DFT results

HSE06 hybrid DFT gives Ga₂SeSi (I4̄2d, No. 122) a formation energy of -0.3 eV per atom.
r2SCANh gives SrCdB2O5 (C2/c) a calculated band gap of 4.9 eV.
r2SCAN meta-GGA gives intermetallic Pd₅Al₂ (Cccm, No. 66) a formation energy of -0.7 eV per atom.
r2SCAN+U gives RaCaCrF₇ (radium calcium chromium fluoride) (P2₁/c, No. 14) a shear modulus of 24 GPa and a Young's modulus of 64 GPa.
r2SCAN meta-GGA predicts that Lu2UO6 (Immm) has a net magnetic moment of 0.0 μB per atom.
r2SCAN+rVV10 gives Cd₄SeTe₃ (P4̄3m, No. 215) a largest acousto-optic figure of merit for longitudinal sound of 18.88 10⁻¹⁵ s³/kg, a largest Brillouin figure n⁷p²/ρv of 13.6 10⁻⁹ m² s/kg, a change of the mean refractive index with pressure of -8.50 10⁻³ per GPa and a largest stress-optic coefficient of 44.2 per TPa.
r2SCAN meta-GGA predicts that MgHg₂CdS₄ (magnesium mercury cadmium sulfide) (I4̄2m, No. 121) has a volume of 25 Å³ per atom.
r2SCAN meta-GGA gives the (110) facet of BS₄Y₅ (I4/m, No. 87) a surface energy of 0.9 J/m².
r2SCAN meta-GGA predicts that TaW₂C₂ (tantalum tungsten carbide) (R3̄m, No. 166) has a net magnetic moment of 0.0 μB per atom.
r2SCAN meta-GGA predicts that neodymium metaphosphate (NdP₃O₉) (C222₁, No. 20) has a density of 3.61 g/cm³ and an energy above competing phases of -12 meV/atom.
Boltzmann equation in r2SCAN, with Hg's mass set to 65.4 predicts that CuHg₂InS₄ (copper mercury indium sulfide) (I4̄, No. 82) (temperature: 300, mass of: Hg, mass: 65.4) (remark: without scattering by electrons) has a lattice thermal conductivity along b at 300 K by the Boltzmann equation in r2SCAN, with one element's mass changed of 2.21 W/(m K) and a lattice thermal conductivity along c at 300 K by the Boltzmann equation in r2SCAN, with one element's mass changed of 2.43 W/(m K).
isotropic Eliashberg theory in r2SCAN predicts that intermetallic Ta₆Mo₅Pt (Immm, No. 71) has a superconducting temperature by isotropic Eliashberg theory in r2SCAN of 0.0 K.